Calculated properties

Formula	Symmetry	Theory	Volume [Å^3/atom]
CaMnRhP2	I-4m2	PET-OMat-S (machine-learned potential)	15.5